Simulation summary

Within AM05, HgPd₂Ag (Fm3̄m, #225) is found to have a mean atomic volume of 16.3 A^3/atom.
HfMnIr2 (Fm-3m) was studied in HSE03, where its C44 equals 131.1 GPa, its maximum local spin moment equals 4.349 Bohr magnetons, its Hill-averaged Poisson ratio equals 0.329, its isotropic aggregate VP equals 4.508 km s⁻¹, its shear sound speed (polycrystalline) equals 2.275 km s⁻¹ and its Debye temperature (elastic) equals 301.7 K.
Cd2Hg4Se3S3 (P1) was studied in DFT-PBEsol, where its enthalpy of formation equals -0.34 eV/atom.
Within hybrid DFT (HSE06), Li₂AgTaSeS₃ (Cm, #8) (Cm-type order, 50% pairs of dissimilar atoms) is found to have a computed band gap of 1.20 eV.
Mg₄ZnHgAs₄ (P3m1, #156) was studied in TPSS, where its mean atomic volume equals 21.1 A^3/atom.
Sc2CuGeO5 (P3m1) was studied in DFT (LDA) (remark: doubtful: it includes the strain energy of another functional's geometry), where its enthalpy of formation equals -2.38 eV/atom.
Within DFT-PBEsol, RbScHf₂O₆ (P4/mmm, #123) is found to have an enthalpy of formation of -3.10 eV/atom.
Within DFT (r2SCAN), Co2Cu2Ni (P-1) is found to have a net spin moment of 0.88 μ_B/atom.
HfTiAsSb (P3m1, #156) (P3m1-type order, 25% pairs of dissimilar atoms) was studied in hybrid DFT (HSE06) (remark: doubtful: it includes the strain energy of another functional's geometry), where its enthalpy of formation equals -0.79 eV/atom.
InGeS₃ (C2/m, #12) (at 1 GPa) was studied in r2SCAN+D3(BJ) (remark: doubtful), where its harmonic mean of the directional hole effective masses equals 0.791 mₑ.
HgGe₂O₅ (P1̄, #2) was studied in GW (G₀W₀@HSE06), where its computed band gap equals 3.16 eV.
Within GW (G₀W₀@PBE), Au₂HgSiS₃Se (Cm, #8) is found to have a computed band gap of 0.86 eV.
Within hybrid DFT (HSE06), Sn₂MnSe₃S₃ (Cm, #8) (remark: doubtful: it includes the strain energy of another functional's geometry) is found to have an enthalpy of formation of -0.39 eV/atom.
Ga8N2AsP3Sb2 (C2) was studied in DFT-PBEsol, where its enthalpy of formation equals -0.25 eV/atom.
PtBiSe (Pmn2₁, #31) was studied in DFT (r2SCAN), where its lattice parameter a equals 4.149 angstrom, its cell parameter along the b axis equals 5.312 angstrom, its unit-cell edge length c equals 6.501 angstrom, its density equals 11.20 g/cm3, its nearest-neighbor distance averaged over all atoms equals 2.644 angstrom and its shortest bond length from Pt to its first coordination sphere equals 2.594 angstrom.
ScPt₆Ag (P4/mmm, #123) (+1.6% biaxial strain parallel to (001), zero out-of-plane strain) was studied in r2SCAN-L, where its computed band gap equals 0.00 eV.
Sc6Ru3Ir2 (Immm) was studied in DFT (LDA), where its DOS near EF (about ±0.4 eV) equals 0.586 states/eV per atom.
Ag5Se2Cl (C2/m) (+2.4% biaxial strain in the (001) plane) was studied in MVS, where its computed band gap equals 1.24 eV.
CaLaAg₂Pb₂ (P3̄m1, #164) was studied in MACE-MPA-0 (machine-learned potential), where its minimum optical phonon frequency ω_min at the Γ point (imaginary modes negative) equals -41.29 cm^-1.
Within DFT (r2SCAN), Ti₈Co₇Ir (I4/mmm, #139) (at 12 GPa) is found to have a lattice parameter a of 8.328 angstrom, a unit-cell edge length c of 5.889 angstrom, a density of 8.030 g/cm3, a nearest-neighbor distance averaged over all atoms of 2.527 angstrom, a shortest bond length from Ti to its first coordination sphere of 2.514 angstrom and a d_max from Ti to its first coordination shell of 2.994 angstrom.
YAlB₂O₆ (R3̄, #148) was studied in DFT-PBEsol (remark: without LO-TO splitting), where its maximum zone-center phonon frequency (no LO-TO splitting) equals 1245 cm^-1.
Within BEEF-vdW, Rb₃KCu₂As₂ (Pm, #6) (remark: doubtful) is found to have a harmonic mean of the directional hole effective masses of 2.273 mₑ.
Within MACE-MPA-0 (machine-learned potential), AgAl₂S₄ (P4̄2m, #111) is found to have an enthalpy of formation of -0.72 eV/atom.
Al4CO4 (Cmc21) (+2% biaxial strain in the (001) plane) was studied in evGW0@PBEsol, where its computed minimum vertical band gap equals 5.874 eV.
Within DFT (r2SCAN), VMo₃B₄ (Pm, #6) is found to have a mean atomic volume of 10.0 A^3/atom.
Within hybrid DFT (HSE06), LiAgB2S4 (I-4) (+3.38% shear strain between [110] and [001]) is found to have a me* of 0.42 mₑ.
BaMoS₄ (I4₁/a, #88) was studied in DFT (r2SCAN), where its enthalpy of formation equals -1.20 eV/atom.
Within r2SCAN+D3(BJ), ZrSnPtSe6 (P3m1) (+3% biaxial strain in the (0001) plane, other dimensions held) is found to have an energy difference ΔE with respect to the unstrained lattice of 21.31 meV/atom and an average in-plane stress (tensile positive) of 4.381 GPa.
Within hybrid DFT (HSE06), LiBC₄N₄ (P4̄3m, #215) is found to have a mean atomic volume of 16.7 A^3/atom.
Within BEEF-vdW, BaMg₂LaMn (P4/mmm, #123) is found to have an enthalpy of formation of 0.17 eV/atom.
Mg₂BeZn₂Te₅ (I4̄m2, #119) was studied in hybrid DFT (HSE06), where its lattice parameter a equals 4.323 angstrom, its unit-cell edge length c equals 31.34 angstrom, its density equals 4.686 g/cm3, its nearest-neighbor distance averaged over all atoms equals 2.647 angstrom, its shortest bond length from Be to its first coordination sphere equals 2.521 angstrom and its d_max from Be to its first coordination shell equals 2.521 angstrom.
Within DFT (r2SCAN), PdFeCl₄ (I4̄, #82) (parallel spin configuration) is found to have a maximum local spin moment of 3.575 Bohr magnetons.